Simulation summary

- am-In<sub>2</sub>O<sub>3</sub>, In atom (with a share of the trapped electrons; neighbours O at 2.09, 2.16, 2.24 and 2.26 Å; nearest metal In at 3.11 Å; 2.04 Å from the defect) at an O vacancy (charge 0; the missing O was bonded to 3 In; nearest metals In at 1.7 Å, In at 2.0 Å, In at 2.6 Å, In at 3.8 Å and In at 3.8 Å): LAK on r2SCAN geometries (remark: such values missed their lab check, which had only other elements; a learned potential made the glass; it may ionize in a larger cell) nuclear quadrupole interaction constant C_Q(¹¹⁵In) -156 MHz, electric field gradient asymmetry parameter 0.09